Computed values

HISS gives a neutral vacancy on the barium sublattice (V_Ba) (site 2 of 2) in hexagonal BaSb (space group No. 189) (calculated in a cell of 36 atoms) a largest spin moment on one atom of 0.198 μB. DFT-PBEsol gives the (0 0 1) monoclinic SrCoGe₂O₆ surface (space group No. 15) (slab thickness = 10.5 Å) (remark: doubtful: the result may have an error that comes from the set-up or the analysis) a largest spin moment on one atom of 2.518 μB.